First-principles data

When OsPaCo<sub>2</sub>O<sub>8</sub> in Cmmm is calculated with r2SCAN+U, the mean Co Bader volume is 9.1 Å³, the mean Pa Bader volume is 15.7 Å³, the mean Os Bader volume is 9.6 Å³ and the mean O Bader volume is 12.2 Å³.
We ran r2SCAN on sodium orthoplumbate in P-1 and found that its V<sub>zz</sub> at the Pb nucleus is -13.2 ×10²¹ V/m² and its EFG asymmetry parameter η at the Pb site is 0.26.
We ran r2SCAN on NiLaAs in I4<sub>1</sub>md and found that its lanthanum 5d occupation number per atom is 2.1, its lanthanum 4f occupation number per atom is 0.2, its DOS-weighted average of E − E<sub>F</sub> over occupied La 4f states is -1.80 eV, its nickel 3d occupation number per atom is 8.9, its DOS-weighted average of E − E<sub>F</sub> over occupied Ni 3d states is -1.73 eV and its arsenic 4s occupation number per atom is 1.5.
We ran r2SCAN+rVV10 on Sn3GeS4 in Pm and found that its energy above the ground-state hull is 15 meV atom⁻¹, its crystal binding energy relative to isolated atoms is 3.80 eV per atom, its crystallographic density D<sub>x</sub> is 4.89 g/cm3 and its formation energy E<sub>f</sub> calculated with spin–orbit coupling (SOC) is -0.445 eV per atom.
We ran r2SCAN on Pd<sub>4</sub>YSi in Cmmm and found that its CIELAB lightness L* is 81, its a* coordinate in CIELAB color space is 2, its CIELAB b* is 8 and its colour coordinate C* (CIELAB) is 8.
We ran r2SCAN on KRhPbH6 in F-43m and found that its formation energy from the elements is -0.1 eV per atom.
When LiBaAlAs2 in C2/m is calculated with r2SCAN shifted to the HSE06 gap, the long-wavelength limit of the optical refractive index n<sub>∞</sub> is 2.93, the clamped-ion dielectric permittivity ε(∞) is 8.60, the n(589 nm) is 3.43, the birefringence in the long-wavelength limit is 0.148, the Δn at 589 nm is 0.378 and the photon energy hν at the 1 per micron onset of direct absorption is 1.46 eV.
When Ga<sub>5</sub>Pd<sub>4</sub>La<sub>2</sub> in Fmmm is calculated with r2SCAN, the lanthanum 5d occupation number per atom is 2.1, the DOS-weighted average of E − E<sub>F</sub> over occupied La 5d states is -2.41 eV, the lanthanum 4f occupation number per atom is 0.2, the DOS-weighted average of E − E<sub>F</sub> over occupied La 4f states is -2.04 eV, the palladium 4d occupation number per atom is 9.2 and the DOS-weighted average of E − E<sub>F</sub> over occupied Pd 4d states is -3.42 eV.
When Cs3LaAc2S6 in C2/m is calculated with HSE06, the calculated energy gap is 3.5 eV.
We ran r2SCAN on Ti3Ni12Sb in P4/mmm and found that its CIELAB lightness L* is 83, its a* coordinate in CIELAB color space is 2, its CIELAB b* is -1 and its colour coordinate C* (CIELAB) is 2.
When GaZn<sub>2</sub>NiLa in Imm2 is calculated with r2SCAN, the compression modulus is 86 GPa.
When Ga<sub>4</sub>CuPd<sub>3</sub>Ba<sub>2</sub> in P-4m2 is calculated with r2SCAN, the real relative permittivity (n² − k²) at 633 nm is -11 and the absorptive part ε<sub>2</sub> of the complex permittivity for 633 nm light is 15.